First-principles data

Calculations on NbPt3S8 in P-3m1 with rVV10 (remark: doubtful: the cell and its end members may not have kept one structure) yield an energy of mixing from PtS2 and NbS2 in the P-3m1 structure of 96.37 meV/atom.